Simulation summary

Within r2SCAN+D3(BJ)+SOC, Hf3STe2Se3 in P1 is found to have a calculated band gap of 0.3 eV.
Within r2SCAN meta-GGA, rhenium gallium carbide (Re2GaC) in No. 160 is found to have a volume of 12 Å³/atom.
Within DFT (PBEsol), Sr2ScSbO6 in No. 87 ((110)-plane biaxial strain: +1.6%) is found to have a volume of 13 Å³/atom.
Zn2GaAl in C2/m was studied in HSE03, where its calculated band gap equals 0.0 eV.
Within HSE06 hybrid DFT, rubidium mercury phosphide (Rb4HgP2) in No. 166 is found to have an electron effective mass of 0.29 m_e.
Within PBEsol+SOC, Hg2CuTi-type Ti2CoGa is found to have a calculated band gap of 0.0 eV.
Within PET-OMAD-S+D3(BJ) (machine-learned potential), magnesium mercury zinc telluride (MgHgZn2Te4) in No. 115 is found to have a formation energy of -0.3 eV/atom.
hafnium tantalum nitride (Hf2TaN2) in No. 160 was studied in r2SCAN meta-GGA, where its density of states within about 0.2 eV of the Fermi level equals 0.356 states/eV per atom, its Drude plasma energy (mean over directions) equals 2.962 eV, its Drude plasma energy (in the basal plane) equals 3.011 eV, its Drude plasma energy (along c) equals 2.862 eV, its resistivity times mean free path, ρλ (mean over directions) equals 21.00 10⁻¹⁶ Ω m² and its resistivity times mean free path, ρλ (in the basal plane) equals 20.66 10⁻¹⁶ Ω m².
CsCl-type RhIn ((001)-plane biaxial strain: -3%) was studied in SevenNet-0 (machine-learned potential), where its energy relative to the unstrained cell equals 9.576 meV/atom and its mean in-plane stress, positive in tension equals -2.926 GPa.
Within CAM-B3LYP, YAgTe2 in P3m1 is found to have a calculated band gap of 4.3 eV.
Within HSE12, beryllium cadmium selenide (BeCdSe2) in No. 8 (pressure: 0.5 GPa) is found to have a calculated smallest direct gap of 2.796 eV.
Within optB86b-vdW, In2NP in No. 25 is found to have a formation energy of 0.0 eV/atom.
MgTiRhIn intermetallic in No. 216 was studied in TM, where its electron effective mass equals 1.23 m_e.
Sn3TeSe5 in No. 146 was studied in DD-r2SCANH, where its calculated band gap equals 1.0 eV.
scandium gallium tungsten oxide (ScGaWO6) in No. 163 was studied in r2SCAN+D3(BJ)-ATM, where its electron effective mass equals 1.22 m_e.
Within r2SCAN meta-GGA, ZnGa2SiAs4 in No. 121 ((100)-plane biaxial strain: -1%) (remark: without LO-TO splitting) is found to have a highest zone-center phonon of 391 cm-1.
Ni4AgAl5 intermetallic in No. 123 was studied in AM05, where its density of states within about 0.2 eV of the Fermi level equals 0.361 states/eV per atom.
barium palladium gold phosphide (Ba2PdAuP2) in No. 187 (pressure: 4 GPa) was studied in MS-PBEl, where its volume equals 24 Å³/atom.
Within r2SCAN meta-GGA, A15 Cr3Pt in No. 223 is found to have a bulk modulus of 283 GPa.
Within mBEEF, Cs2Li2Cd2Se3S in No. 5 (remark: doubtful: it includes the strain energy of another functional's geometry) is found to have a formation energy of -1.2 eV/atom.
Within r2SCAN meta-GGA, Ge4Si3C in No. 156 is found to have a formation energy of 0.3 eV/atom.
Pb2CdO2I2 in C2/m was studied in rVV10, where its volume equals 26 Å³/atom.
Within HSE06 hybrid DFT, Al2CO in R-3m (remark: doubtful: it includes the strain energy of another functional's geometry) is found to have a formation energy of -1.4 eV/atom.
Within r2SCAN meta-GGA, In3GaSeS3 in No. 6 ((001)-plane biaxial strain: -2%) is found to have a volume of 24 Å³/atom.